Computed values

- HfZr$_2$Ti$_5$N$_8$ (R3m, No. 160), O atom occupying a N lattice site (ON) (site 6 of 8), 4.17% O: OFR2 mean density of states in a window of roughly ±0.4 eV centred on E$_F$ 0.399 states/eV per atom
- Zr$_8$C$_3$N$_2$ (C2/m, No. 12): r2SCAN+SOC mean density of states in a window of roughly ±0.4 eV centred on E$_F$ 0.393 states/eV per atom
- CoPt$_2$Cu$_2$ (R3m, No. 160), (11$\bar{2}$0) slab, 4.0 Å film: HSE06 hybrid DFT magnetization M 0.6 Bohr magnetons per atom
- Fe3Co2Ga3 (R3m): DFT (PBEsol) mean density of states in a window of roughly ±0.4 eV centred on E$_F$ 0.873 states/eV per atom, largest single-site spin moment (m$_{max}$) 2.591 μB